## Ta2AlC [P63/mmc], Nb migration by the vacancy mechanism, on Al's site, paired with a vacancy of Al
optB86b-vdW on r2SCAN geometries results
remark: the same calculation in r2SCAN missed its lab check
activation energy for diffusion with a frozen-in vacancy concentration: 1.27 eV

## Al vacancy with 2 added H atoms near the amorphous Al2O3/amorphous InGaZnO4 interface, a-Al2O3 side of interface 1, d = 1.8 Å
r2SCAN meta-GGA results
remark: one site in one model; this method missed its lab check
bond length O-H (q = -1): 0.987 Å
harmonic ν(O-H) at charge state -1: 3321 1/cm
O-H stretch wavenumber with anharmonic correction, charge -1: 3041 1/cm
harmonic O–D stretching frequency, charge state -1: 2418 1/cm
O-D local vibrational mode (LVM) frequency with anharmonic correction, charge state -1: 2270 1/cm

## the reaction Ti(cyclo[CCHCHCHCH])(Cp)* → Ti(Cp)* + cyclo[CCHCHCHCH]* on Si/Ti-terminated C54-TiSi2(131) (axes a < b < c)
rev-vdW-DF2 results
remark: the saddle has no imaginary mode on a rigid slab
Ti-C bond length in the transition state (breaking bond): 3.05 Å
total net Bader charge of the adsorbed species in the TS geometry: -0.44 e
zero-point vibrational energy correction to the forward reaction barrier: 0.00 eV

## Ir [Fm-3m, cubic], (111) cleavage through a layer of substitutional Ni on Ir sites, Γ_Ni = 3.91 nm⁻² (1 per 4 primitive 2D cells), cell charge q = 0, cleaved between atomic planes spaced by 2.22 Å
r2SCAN+rVV10 on r2SCAN geometries results
remark: the same calculation in r2SCAN missed its lab check; r2SCAN probably overstates the clean faces' magnetism
E_seg per Ni atom (bulk → relaxed cleavage surface, negative values weaken cohesion): -0.01 eV
relative change in relaxed cleavage energy compared with the pristine crystal: -0.1 %

## homogeneous gas-phase protolytic reaction between MoOCl2I2 and HI producing MoOClI3 and HCl
PW6B95-D3(BJ)//ωB97X-D3(BJ) results
remark: the same calculation in ωB97M-V missed its lab check on transition metals' reaction enthalpies
heat of reaction ΔH at 298 K: -16.9 kJ mol⁻¹

## thermal ALD of CoSi2 on Co/Si-terminated CoSi2(110) from Co(CH2CHCH2)(CO)3, then Si3H8, doses: 10 Pa for 2 s then 100 Pa for 10 s, with 5 s purges
a mean-field microkinetic model on rev-vdW-DF2 (worse than guessing on published processes) results
remark: this model missed its lab check; the model has no sink for the precursor's carbon, so any that stays limits growth; no growth of CoSi2, with solid C favoured; that may be false, as this functional puts deposition too far uphill
net Co atom uptake per ALD cycle at 200 °C: 0.00 atoms/nm²
net Si atom uptake per ALD cycle at 200 °C: 0.00 atoms/nm²
net Co atom uptake per ALD cycle at 300 °C: 0.00 atoms/nm²
net Si atom uptake per ALD cycle at 300 °C: 0.00 atoms/nm²
net Co atom uptake per ALD cycle at 400 °C: 0.0085 atoms/nm²
net Si atom uptake per ALD cycle at 400 °C: 0.017 atoms/nm²

## α-Al2O3 [R-3c], Si on Al's site, net spin 1 μB at charge 0 and 0 μB at charge -1, in a metastable form at charge 0
r2SCAN + one-dimensional multiphonon theory with HSE06 coupling results
remark: it has rearranged away from the named sites; one charge is never the lowest (negative U); near or past the s-wave limit, so it only shows fast capture; such values missed their lab check badly, and real capture can be far faster
σ_n(T = 300 K) for direct multiphonon capture of an electron at a defect of charge 0: 1.2e-13 cm²

## ε-TaN(10-11), N termination, with O in a subsurface interstitial site, adsorbate density 4.8 O nm⁻² (4/cell), lowest-energy position of the weakest-bound atom for depths from 2.15 to 4.3 Å, remaining adsorbates on the surface
RPBE on rescaled rev-vdW-DF2 geometries results
remark: the same calculation in rev-vdW-DF2 missed its lab check on pure metals
energy relative to adsorbed O: 1.35 eV